compound & case & method & remark & sample-to-sample standard deviation of the lowest-energy-site formation energy, charge state +2 [eV] & sample-to-sample standard deviation of the lowest-energy-site formation energy, charge state 0 [eV] \\
\hline
an O vacancy in amorphous InGaZnO4 & Fermi level at the conduction band minimum, against ½O2 & HISS & a learned potential made the glass; not checked against measurements & 0.23 & 0.35 \\